{"formula": "Sr2Br3F13", "sg": "No. 2", "xc": "PBE0", "computed E_g (direct) [eV]": 6.02, "computed SOC-corrected band gap [eV]": 5.99, "calculated density [g/cc]": 3.09, "decomposition energy (negative if stable) [meV/atom]": 9}
{"formula": "Cu2NiTiO4 (copper nickel titanium oxide)", "sg": "No. 12", "xc": "r2SCAN+U", "largest local moment [μB]": 1.67, "volume magnetization μ_0M [T]": 0.00, "energy advantage of parallel spin alignment over the best alternative arrangement [meV per magnetic atom]": -4}
{"formula": "Ga3Hg2Cu3Ge4Te16", "sg": "No. 81", "case": "temperature: 600, bands: hse06, carriers: electrons, doping: 19", "xc": "perturbation theory (r2SCAN)", "optical dielectric constant (AMSET input)": 12.5}
{"formula": "FeNiB2 (iron nickel boride)", "sg": "No. 26", "case": "double counting: fixed, bands: r2scan, kelvin: 600", "xc": "r2SCAN+DMFT at 600 K with a fixed double counting", "remark": "with mostly assumed scattering", "electronic thermal conductivity κ_e in the paramagnetic state at 600 K from DMFT [W m-1 K-1]": 9.4}
{"formula": "BeGa2ThN4 (beryllium gallium thorium nitride)", "sg": "No. 152", "xc": "DFT-r2SCAN", "net spin moment [μB/atom]": 0.0}
{"formula": "MnFeSi2 (manganese iron silicide)", "sg": "No. 4", "case": "(201)-oriented surface", "xc": "DFT-r2SCAN", "γ_surf [J m-2]": 2.0}
{"formula": "CsSb2I7", "sg": "Fmm2", "xc": "r2SCAN, of the electrons alone, at long wavelengths", "birefringence magnitude": 0.437, "optical index n": 2.724}
{"formula": "LiNi6RhH10 (lithium nickel rhodium hydride)", "sg": "No. 65", "xc": "DFT-r2SCAN", "shear modulus [GPa]": 61, "E-modulus [GPa]": 159}